Simulation summary

PrRu4P12 (space group Im-3) | vdW-DF-cx | elastic constant C33 313 GPa | elastic constant C44 104 GPa | elastic constant C66 104 GPa
L12 ScAl3 | HSE06+D3 | bulk modulus 103 GPa; vs measured: bulk modulus 99 GPa (L1_2, 298 K)